tetragonal AgCsCl2 | HSE06 | density 3.968 g/cm³ | mean distance to the nearest neighbour 2.822 Å | lattice constant a 5.109 Å | lattice constant c 9.994 Å | mean distance from the Ag site to its 5 nearest neighbours 2.694 Å
GeZr3C3Sn (space group Pmm2) | rVV10 | density of states within about 0.2 eV of the Fermi level 0.481 states/eV per atom